Calculated properties

| compound | symmetry | case | functional | unit-cell edge length a [Å] | length of lattice vector c [Å] | ⟨d⟩ from the doped site to its 4 NNs [Å] | relative change in volume per atom [%] |
|---|---|---|---|---|---|---|---|
| AlGa<sub>7</sub>Se<sub>5</sub>S<sub>3</sub> | P3m1 | indium-for-gallium substitution (site 4 of 7), 1/21 substitution | r2SCAN+D3(BJ) | 3.701 | 31.89 | 2.542 | 0.864 |